DFT results

HSE06 gives a Si vacancy with 4 added H near the amorphous SiO2/amorphous InGaZnO4 interface (z = 1.8 Å into amorphous SiO2, with z = 0 at interface 1) (remark: one site in one model; includes a wider rearrangement of the stack; an unsure charge correction; not checked against measurements) a H binding energy, positive when bound, referenced to 4 separate H_i 4.1 Å into a-SiO2, EF at the CBM of a-InGaZnO4 of 7.69 eV.